Calculated properties

AlH(CH3CH(CH3)O) on Al3Ti(110), Al termination; rev-vdW-DF2; shortest Al–Ti bond length between adsorbate and surface 2.69 Å; shortest Al(adsorbate)–Al(surface) bond length 2.82 Å; shortest O–Al bond length between adsorbate and surface 1.88 Å; C–C bond length in the adsorbate 1.52 Å; aluminum–oxygen bond length in the adsorbate 1.87 Å; carbon–oxygen bond length in the adsorbate 1.46 Å